Calculated properties

Crystal, Space group, Case, experiment, Theory, Remark, Result
pyrochlore Pt2Lu2O7, -, "biaxial ε_∥ = -3.6%, (111) plane", -, GGA-PBEsol, doubtful: two programs disagree under PBEsol, reflectance at 589 nm 26.27 %
trigonal NiFeSe, "P-3m1, trigonal", -, -, DFT-LDA, -, reflectance at 589 nm 49.84 %; refractive index at 589 nm 2.786; extinction coefficient at 589 nm 2.808; refractive index at 193 nm 1.807; extinction coefficient at 193 nm 1.658
trigonal Al2LuYO6, "P-3m1, trigonal", -, -, HSE06+BSE, -, reflectance at 589 nm 10.10 %; refractive index at 589 nm 1.932
orthorhombic GaZnNO, "Pca2_1, orthorhombic", -, -, HSE, doubtful, reflectance at 589 nm 13.31 %; extinction coefficient at 589 nm 0.000
tetragonal CoTa4Nb5, "P4/mmm, tetragonal", lattice fixed to that of Nb5Mo4Co, -, r²SCAN, -, reflectance at 589 nm 65.57 %; refractive index at 589 nm 2.460; extinction coefficient at 589 nm 4.075; refractive index at 193 nm 1.474; extinction coefficient at 193 nm 3.300
trigonal AlGaNSb, "P3m1, trigonal", -, -, BEEF-vdW, -, reflectance at 589 nm 20.52 %; refractive index at 589 nm 2.442; extinction coefficient at 589 nm 0.666; refractive index at 193 nm 1.335; extinction coefficient at 193 nm 2.460
tetragonal HgCd3S3Se, "P4/mmm, tetragonal", -, -, LAK, -, reflectance at 589 nm 28.32 %; refractive index at 589 nm 3.251; refractive index at 193 nm 1.390; extinction coefficient at 193 nm 1.669
tetragonal Al4NiCoRh2, "P4/mmm, tetragonal", -, -, r²SCAN, -, reflectance at 589 nm 46.75 %; refractive index at 589 nm 2.634; extinction coefficient at 589 nm 2.565; refractive index at 193 nm 2.217; extinction coefficient at 193 nm 1.926
FeCo5Ga2, I4/mmm, -, -, GGA-PBEsol, -, reflectance at 589 nm 53.79 %; refractive index at 589 nm 2.864; extinction coefficient at 589 nm 3.140; refractive index at 193 nm 1.858; extinction coefficient at 193 nm 2.176
PdZrF6, R-3, -, -, r²SCAN, -, reflectance at 589 nm 2.680 %; refractive index at 589 nm 1.391; extinction coefficient at 589 nm 0.009; refractive index at 193 nm 1.345; extinction coefficient at 193 nm 0.241
tetragonal TiHfSr2O6, "P4/mmm, tetragonal", pressurized to 10 GPa, -, G0W0+BSE, -, reflectance at 589 nm 14.21 %; refractive index at 589 nm 2.210
β′-RuTa, -, -0.75% axial strain in the [001] direction, -, GGA-PBEsol, -, reflectance at 589 nm 52.10 %; refractive index at 589 nm 4.194; extinction coefficient at 589 nm 2.836; refractive index at 193 nm 1.335; extinction coefficient at 193 nm 3.213
AgAuCl4, C2/m, on the lattice of AgAuBr4, -, rev-vdW-DF2, -, reflectance at 589 nm 19.47 %; refractive index at 589 nm 2.566; extinction coefficient at 589 nm 0.169; refractive index at 193 nm 1.897; extinction coefficient at 193 nm 1.001
rhombohedral W5Ta3, "R32, rhombohedral", -, -, DFT-LDA, -, reflectance at 589 nm 60.51 %; refractive index at 589 nm 3.327; extinction coefficient at 589 nm 3.870; refractive index at 193 nm 1.855; extinction coefficient at 193 nm 2.735
Mg2Cu3ZnO6, Pm, -, -, r²SCAN+rVV10, "doubtful: a missing or small moment may come from starting with too little spin, or none", reflectance at 589 nm 27.70 %; refractive index at 589 nm 1.427; extinction coefficient at 589 nm 1.416; refractive index at 193 nm 1.841; extinction coefficient at 193 nm 0.567
trigonal Ga2B2N3As, "P3m1, trigonal", pressurized to 6 GPa, -, LAK, -, reflectance at 589 nm 70.95 %; refractive index at 589 nm 0.884; extinction coefficient at 589 nm 2.937; refractive index at 193 nm 1.440; extinction coefficient at 193 nm 1.746
IrAlO4, I41md, at 2.5 GPa, -, r²SCAN, -, reflectance at 589 nm 27.96 %; refractive index at 589 nm 2.263; extinction coefficient at 589 nm 1.385; refractive index at 193 nm 2.389; extinction coefficient at 193 nm 0.933
triclinic PdO2F5, "P1, triclinic", pressurized to 1.5 GPa, -, rMS-RPBEl, -, reflectance at 589 nm 14.17 %; refractive index at 193 nm 0.424; extinction coefficient at 193 nm 1.721
orthorhombic Al6CuNiIr2, "Amm2, orthorhombic", pressurized to 5 GPa, -, r²SCAN, -, reflectance at 589 nm 41.83 %; refractive index at 589 nm 2.942; extinction coefficient at 589 nm 2.166; refractive index at 193 nm 1.962; extinction coefficient at 193 nm 2.358
tetragonal Cu2ScSi2, "I4/mmm, tetragonal", pressurized to 16 GPa, -, GGA-PBEsol, -, reflectance at 589 nm 52.92 %; refractive index at 589 nm 3.274; extinction coefficient at 589 nm 3.090; refractive index at 193 nm 1.697; extinction coefficient at 193 nm 2.379
In3Ga2AsSb4, Imm2, -, -, GGA-PBEsol, -, reflectance at 589 nm 42.63 %; refractive index at 589 nm 3.931; extinction coefficient at 589 nm 1.758; refractive index at 193 nm 0.706; extinction coefficient at 193 nm 2.125
orthorhombic Al3Ga3N5P, "Pmm2, orthorhombic", "-1.5% uniaxial deformation along [010], cell otherwise fixed", -, r²SCAN, -, reflectance at 589 nm 17.48 %; refractive index at 589 nm 2.433; extinction coefficient at 589 nm 0.093; refractive index at 193 nm 2.726; extinction coefficient at 193 nm 1.754
BaSrCo4P8, P4/mmm, -, -, LAK, -, reflectance at 589 nm 43.12 %; refractive index at 589 nm 2.876; extinction coefficient at 589 nm 2.281; refractive index at 193 nm 2.111; extinction coefficient at 193 nm 1.706
rhombohedral graphite (C), "R-3m, rhombohedral", -, "C (phase not stated): refractive index 2.42 (at 589 nm, coordination 4)", MN12-L, -, reflectance at 589 nm 27.22 %; refractive index at 589 nm 2.542; extinction coefficient at 589 nm 1.194; refractive index at 193 nm 0.819; extinction coefficient at 193 nm 0.753
metacinnabar (HgS), -, "+3.6% uniaxial deformation along [110], cell otherwise fixed", "unstrained HgS (F-43m): refractive index 3.37 (at 589 nm, 4-coordinate polymorph)", r²SCAN, -, reflectance at 589 nm 26.90 %; refractive index at 589 nm 2.957; extinction coefficient at 589 nm 0.724; refractive index at 193 nm 1.781; extinction coefficient at 193 nm 1.352
NbW2Al5, P4/mmm, -, -, TPSS, -, reflectance at 589 nm 57.40 %; refractive index at 589 nm 4.114; extinction coefficient at 589 nm 3.533; refractive index at 193 nm 2.056; extinction coefficient at 193 nm 2.814
NbIr, P4/mmm, +2% uniaxial strain along [001], -, AM05, -, reflectance at 589 nm 58.81 %; refractive index at 589 nm 4.343; extinction coefficient at 589 nm 3.692; refractive index at 193 nm 1.199; extinction coefficient at 193 nm 2.776
Nb3MoRu2, P4/mmm, +0.75% uniaxial strain along [001], -, GGA-PBEsol, -, reflectance at 589 nm 66.38 %; refractive index at 589 nm 4.133; extinction coefficient at 589 nm 4.777; refractive index at 193 nm 0.915; extinction coefficient at 193 nm 3.085
cubic BiBaO3, "Pm-3m, cubic", pressurized to 2 GPa, -, GGA-PBEsol, -, reflectance at 589 nm 5.496 %; refractive index at 589 nm 1.597; extinction coefficient at 589 nm 0.125; refractive index at 193 nm 2.362; extinction coefficient at 193 nm 1.278
HfZrAl4, F-43m, -, -, DFT-LDA, -, reflectance at 589 nm 60.01 %; refractive index at 589 nm 4.117; extinction coefficient at 589 nm 3.873; refractive index at 193 nm 1.289; extinction coefficient at 193 nm 2.653
tetragonal Zn3CdO4, "P-4m2, tetragonal", "biaxial ε_∥ = -0.75%, (001) plane", -, GGA-PBEsol, -, reflectance at 589 nm 14.23 %; refractive index at 589 nm 2.057; extinction coefficient at 589 nm 0.498; refractive index at 193 nm 2.005; extinction coefficient at 193 nm 0.576
trigonal MoTa2S2Se4, "P3m1, trigonal", -, -, DFT-LDA, -, reflectance at 589 nm 37.71 %; refractive index at 589 nm 3.903; extinction coefficient at 589 nm 1.011; refractive index at 193 nm 1.758; extinction coefficient at 193 nm 2.230